First-principles data

Crystal, Symmetry, System, observed, Functional, Remark, Formation energy [eV/atom]
PdRhAl4, P4/mmm, 1 + 1 superlattice, -, GGA-PBEsol, -, -0.62
tetragonal Zr4MnFeZn2, "P4/mmm, no. 123", 1:1 superlattice, -, AM05, -, -0.22
SrPtSnSiGe, P4mm, 1 + 1 superlattice, -, GGA-PBEsol, -, -0.66
Nb5V5Pd2, Pmmm, 1 + 1 superlattice, -, PET-OMAD-S (machine-learned potential), -, -0.02
CsCl-type VRu, -, -, -, LAK, -, -0.33
monoclinic HfTiSe3, "P2_1/m, no. 11", -, -, r2SCAN meta-GGA, doubtful: it includes the strain energy of another functional's geometry, -1.38
tetragonal Pb5SnSe6, "P4/mmm, no. 123", -, -, optPBE-vdW, -, -0.58
tetragonal Ba4PbP, "P4/mmm, no. 123", -, -, r²SCAN+SOC, doubtful: it includes the strain energy of another functional's geometry, -0.86
AlGaTeSSe, Cc, 1 + 1 superlattice, -, HSE06 hybrid DFT, -, -0.77
rhombohedral MgNb2C, "R-3m, no. 166", -, -, r²SCAN+SOC, -, -0.35
ZrRh, Cmmm, -, -, DFT-LDA, doubtful: it includes the strain energy of another functional's geometry, -0.75
orthorhombic ScHf2As, "Cmcm, no. 63", -, -, GGA-PBEsol, -, -0.67
tetragonal MgSiSb2, "I-42d, no. 122", -, -, PET-OMat-S (machine-learned potential), -, -0.02
cubic indium monochloride (InCl), "Fm-3m, no. 225", -, "InCl (cubic, P213): formation enthalpy -186 kJ/mol", HSE06 hybrid DFT, -, -0.83
tetragonal Ca2Pd4SnGeSi2, "P4mm, no. 99", 2:2 superlattice, -, MACE-MPA-0 (machine-learned potential), -, -0.74
tetragonal HfInN2, "P4/nmm, no. 129", 2:2 superlattice, -, RPA@r²SCAN, -, -0.74
trigonal YLuAg2Te4, "P-3m1, no. 164", 2:2 superlattice, -, PET-OMat-S (machine-learned potential), -, -0.88
cubic W3Sn, "Pm-3n, no. 223", -, -, optPBE-vdW, -, 0.42
monoclinic Ca6S5, "C2/m, no. 12", -, -, r2SCAN meta-GGA, -, -2.19
rhombohedral TiTaRuCo3, "R3m, no. 160", -, -, BEEF-vdW, doubtful: it includes the strain energy of another functional's geometry, -0.18
Nb3Te, Pm-3n, -, -, WC, doubtful: it includes the strain energy of another functional's geometry, -0.23
CoVS3, P21/m, -, -, optPBE-vdW, -, -0.83
Ta3Te, Pm-3n, -, -, SCAN, doubtful: it includes the strain energy of another functional's geometry, 0.00
trigonal Ga2AlInSe2S2, "P3m1, no. 156", 2:2 superlattice, -, rev-vdW-DF2, -, -0.67